Calculated properties

Task: estimate the rev-vdW-DF2 result for the band of the O-H stretch of weakly hydrogen-bonded OH bonded to Si (one mode per cell) at the reacting site after the step O-H* + SiH3(NiPr2) → O-SiH3* + HNiPr2 on amorphous SiO₂ slab bearing 4.1 OH per square nanometer of surface (1.5 nm² supercell) (remark: such values missed their lab check in r2SCAN+rVV10; one small patch, and a learned potential made the glass; the product may have lower forms).
Answer: harmonic frequency 3598 cm^-1

Q: What does rev-vdW-DF2 give for the band of the antisymmetric deformation of CH3 bonded to N (mixed with the umbrella of CH3 bonded to N; 17 modes per cell) at the reacting site after the step Hf(NMe2)4 → Hf(NMe2)3* + NMe2* on bare (101̄0) facet of GaN (1.0 nm² supercell) (remark: the product may have lower forms)?
A: The intensity-weighted centroid of the harmonic frequencies is 1428 cm^-1.

Task: estimate the DFT-PBEsol result for the band of the symmetric N-H stretch of weakly hydrogen-bonded NH2 bonded to Si (6 modes per cell) at the reacting site before the step N-H* + HfBr4 → N-HfBr3* + HBr on β-Si3N4(0001) with 6.0 NH2 and 6.0 NH per nm² (1.5 nm² cell) (remark: such values missed their lab check in r2SCAN+rVV10).
Answer: intensity-weighted centroid of the harmonic frequencies 3368 cm^-1

Task: estimate the rev-vdW-DF2 result for the band of the symmetric N-C stretch of CH3 bonded to N (one mode per cell) at the reacting site before the step NMe2* → NMe* + CH3* (earlier: NMe2 is adsorbed alone) on clean Mo(110) (1.1 nm² supercell) (remark: such values missed their lab check in r2SCAN+rVV10).
Answer: harmonic frequency 893 cm^-1

Q: What does rev-vdW-DF2 give for the band of the scissor of GeH2 bonded to two Ge (mixed with the scissor of GeH2 bonded to Ge; one mode per cell) at the reacting site after the step Ge2H6(g) → Ge2H5* + H* (at neighbouring atoms of two dimers in one row (bare Si and bare Ge)) on clean (2 × 1) Si(001) surface (2.4 nm² supercell) (remark: the product may have lower forms)?
A: The harmonic frequency is 811 cm^-1.

Task: estimate the DFT-PBEsol result for the band of the antisymmetric W-O stretch of O bonded to Si and three W (the lower in wavenumber of 2 such; one mode per cell) at the reacting site after the step SiMe3(NMe2) → SiMe3* + NMe2* on W(110), with half a layer of O in threefold hollows (2×1) (1.1 nm² cell) (remark: such values missed their lab check in r2SCAN+rVV10; the product may have lower forms).
Answer: harmonic frequency 339 cm^-1

Task: estimate the DFT (r2SCAN) result for the silicon-carbon pair (Si_{Al}–C_{Al}) in sapphire (Al₂O₃) (charge -1, C1 symmetry, local vibrational mode: the 4th highest of 5) (remark: its lab check passed, but had no case like this).
Answer: harmonic vibrational frequency 946 cm^-1, vibrational frequency in the harmonic approximation with the defect's C labelled as ¹³C rather than ¹²C 929 cm^-1 and ω_harm (defect ²⁸Si → ³⁰Si) 945 cm^-1

Q: What does r2SCAN+rVV10 give for the band of the bend of OH bonded to Al and In (one mode per cell) at the reacting site before the step O-H* + O-AlMe2* → (O)2AlMe* + CH4 (earlier: AlMe3 monomer binds at O-H and loses Me as CH4) on amorphous InGaZnO₄ slab bearing 6.9 OH per square nanometer of surface (1.2 nm² supercell) (remark: such values missed their lab check in r2SCAN+rVV10; one small patch, and a learned potential made the glass; noisy force constants)?
A: The harmonic frequency is 814 cm^-1.

Q: What does rev-vdW-DF2 give for the band of the skeletal bend at CH bonded to two C and Co (mixed with the antisymmetric Co-C stretch of CH bonded to two C and Co; 2 modes per cell) at the reacting site after the step CoCp(CO)2 → Co(C5H5)(CO)* + CO* on clean Ru(0001) (1.0 nm² supercell) (remark: such values missed their lab check in r2SCAN+rVV10; the product may have lower forms)?
A: The intensity-weighted centroid of the harmonic frequencies is 572 cm^-1.

Task: estimate the rev-vdW-DF2 result for the band of the Si-Si stretch of SiH2 bonded to C and Si (mixed with the motion of the slab's own bonds; one mode per cell) at the reacting site after the step SiH3CH3(g) → SiH2CH3* + H* (at the two atoms of one dimer (bare Si and bare Si)) on adsorbate-free Si₀.₅Ge₀.₅(001)-2×1 (2.5 nm² supercell) (remark: the product may have lower forms).
Answer: harmonic frequency 448 cm^-1

Task: estimate the HSE06 at r2SCAN's lattice result for the sulfur-nitrogen pair (S_{O}–N_{O}) in β-Ga₂O₃ (charge +3, at a 3-fold site of O, C1 symmetry, local vibrational mode: the only one, shared by the defect's N and S) (remark: its lab check passed, but had no case like this).
Answer: ω_harm (80-site cell, 1 k-point) 916 cm^-1

Q: What does rev-vdW-DF2 give for the band of the rock of CH3 bonded to In (the 2nd highest in wavenumber of 3 such; one mode per cell) at the reacting site after the step InMe3 → InMe2* + Me* on clean Rh(111) (1.0 nm² supercell) (remark: such values missed their lab check in r2SCAN+rVV10; the product may have lower forms)?
A: The harmonic frequency is 658 cm^-1.